Computed values

crystal	symmetry	system	theory	remark	result
an O vacancy with added NH near the interface of amorphous Al2O3 on amorphous InGaZnO4	-	0.7 Å into the amorphous InGaZnO4 from interface 2	HSE06	one site in one model; a metastable level; the passivant doesn't stay bonded at the defect; includes a wider rearrangement of the stack; an unsure charge correction; this method missed its lab check	Fermi level above the amorphous InGaZnO4 VBM at which charge states +6 and +4 have equal formation energy 1.40 eV
clean (110) facet of RuAl	-	ordered monolayer of the carboxylic acid C7H5F9O2 (R-COOH → RCOO* + ½ H2, R = 1H,1H,2H,2H-perfluorohexyl), 2.66 molecules/nm², 1 per cell	rev-vdW-DF2	this kind of calculation missed its lab check; r2SCAN+rVV10's magnetism here may be an artefact; such tilts were far too large	tilt angle of the tails relative to the surface normal 63 deg
the reaction SiHCl3* → SiCl3* + H* on Si-terminated Mo3Si(110) precovered with 8.9 C per nm²	-	1.35 nm² cell	harmonic transition-state theory on RPBE//rev-vdW-DF2	the surface itself rearranges; may include a further rebuilding of the surface; the reactant is unbound in this method, so this means little	log10 of the forward rate coefficient in s⁻¹ at 200 °C 5.8; log10 of the forward rate coefficient in s⁻¹ at 300 °C 6.9; log10 of the forward rate coefficient in s⁻¹ at 400 °C 7.7
(0001) surface of β-Si3N4 terminated by NH2 (6.0 nm⁻²) and NH (6.0 nm⁻²)	-	etch step (*N)2(*NH)Si(OH) + H2O(g) + NH3(g) → (*N)(*NH)Si(OH)2 + *NH + NH3(g) (H2O breaking the Si-N back bond (to *N), with NH3 as the proton's relay), 1.50 nm² surface cell	transition-state theory on HSE06-D3(BJ)//r2SCAN+rVV10 with a CCSD(T) cluster correction	r2SCAN+rVV10 missed its lab check on barriers; this method's largest rise lies between other states	decadic logarithm of the barrier-crossing rate constant in s⁻¹ from the adsorbed state at 25 °C -28.4; decadic logarithm of the barrier-crossing rate constant in s⁻¹ from the adsorbed state at 250 °C -11.3; decadic logarithm of the barrier-crossing rate constant in s⁻¹ from the adsorbed state at 600 °C -2.2
CH3CH(CH3)OH* → CH3CH(CH3)O* + H* on Rh(111) precovered with 9.9 F/nm²	-	surface cell area 1.01 nm²	harmonic transition-state theory on rev-vdW-DF2	this method missed its lab check on clean surfaces' barriers; any barrier to entering the layer is left out; may be too fast, as any rise to the separated fragments isn't counted	base-10 logarithm of the reaction probability per incident gas molecule at 300 °C, if not blocked by the layer -4.2
4H-SiC	P63mc	vanadium (V, which isn't a vacancy) on Si's site next to a vacancy of C, on the hexagonal site of C and the quasi-cubic site of Si, net spin 1 μB at charge +2 and 2 μB at charge +1, in a metastable form at charge +1	HISS + one-dimensional multiphonon theory with HSE06 coupling	from an extrapolated curve; such values missed their lab check badly, and real capture can be far faster	hole capture cross-section σp at 300 K via direct multiphonon emission, defect charge q = +1 before capture 8.2e-18 cm²
Ru(0001) with 1 ML of H in fcc sites	-	C atom (bonded to 3 H and Al; one of 2 alike) of intact adsorbed AlHMe2, coverage = 0.99/nm2	r2SCAN ΔSCF on r2SCAN+rVV10 geometries	its lab check passed, but had no case like this; a bond of the surface opens	EB(C 1s) (EF = 0, calibrated to one experimental line) 282.78 eV
a-InGaZnO (In:Ga:Zn = 5:1:3)	-	O atom (bonded to 4 In; 3.57 Å from the defect) at an O vacancy (charge 0; the missing O was bonded to 4 In; nearest metals In at 1.8 Å, In at 1.9 Å, In at 1.9 Å, In at 3.6 Å and In at 3.7 Å)	r2SCAN	such values missed their lab check; a learned potential made the glass; the sign means little, as η is near 1	¹⁷O NMR quadrupolar coupling parameter C_Q 3.52 MHz; asymmetry parameter η of the electric field gradient tensor 0.98